BaRh2Ge2 (I4/mmm) | PET-OMAD-S (machine-learned potential) | heat of formation -0.76 eV atom⁻¹
TaNb12Sb3 (Pmmm) | PET-OMat-S (machine-learned potential) | heat of formation -0.19 eV atom⁻¹
Cu2CdSiS2Te2 (Fmm2) | r2SCAN meta-GGA | heat of formation -0.39 eV atom⁻¹
LaYCrN4 (P21/m) | r2SCAN meta-GGA | heat of formation -1.33 eV atom⁻¹
CuC4N3 (Ima2) | r²SCAN+D3(BJ) (remark: doubtful: it relaxed to a cell whose proportions differ from the given one's by over 8%) | heat of formation 0.37 eV atom⁻¹
Lu2HfIn5 (Cmmm) | OFR2 (remark: doubtful: it includes the strain energy of another functional's geometry) | heat of formation -0.33 eV atom⁻¹
TaMoN (P4/nmm) | r2SCAN meta-GGA | heat of formation -0.89 eV atom⁻¹
TiTe5 (Cmcm) | r2SCAN meta-GGA (remark: doubtful: it includes the strain energy of another functional's geometry) | heat of formation -0.41 eV atom⁻¹